Computed values

Compound	Symmetry	System	Method	Result	measured
MgO	F-43m	-	DFT (PBEsol)	density 2.786 g/cm³; mean distance to the nearest neighbour 1.983 Å; lattice constant a 4.580 Å; mean distance from Mg to its 4 nearest neighbours 1.983 Å	MgO (magnesia, Fm-3m): density = 3.58 g/cm³
Al2Ru4NbTi	P4/mmm	2/2 SL	DFT (PBE)	density 8.579 g/cm³; mean distance to the nearest neighbour 2.642 Å; lattice constant a 3.087 Å; lattice constant c 24.33 Å; mean distance from Nb to its 8 nearest neighbours 2.684 Å; mean distance from Ti to its 8 nearest neighbours 2.666 Å	-
WNbS2Se2	Pm	-	r2SCAN+D3(BJ)	density 6.909 g/cm³; mean distance to the nearest neighbour 2.459 Å; lattice constant a 5.749 Å; lattice constant b 3.320 Å; lattice constant c 6.522 Å; β of the conventional cell 105.6 °	-
half-Heusler MgCuSb	F-43m	-	r2SCAN meta-GGA	density 5.882 g/cm³; mean distance to the nearest neighbour 2.679 Å; lattice constant a 6.186 Å; mean distance from Sb to its 4 nearest neighbours 2.679 Å	a = 6.164 Å (cubic)